* pristine monoclinic HfO₂(001), surface Hf atom (bonded to 4 O, and to 2 O of the adsorbate; 0.8 Å below the adsorbate-free surface's top heavy atom) beside reacted acetylacetone (enol) (split into C5H7O2 (on Hf) and H (on O)), coverage 0.95 per nm²: r2SCAN ΔSCF on r2SCAN+rVV10 geometries (remark: its lab check passed, but had no case like this; the surface is metastable, as it has a lower form; other products may be lower; less sure for a transition metal in a compound) ΔEB(Hf 4f7/2) relative to the substrate line -0.01 eV, Hf 4f7/2 XPS shift due to initial-state effects, measured from the substrate's own peak -0.19 eV, Hf 4f7/2 final-state shift vs. the substrate line 0.18 eV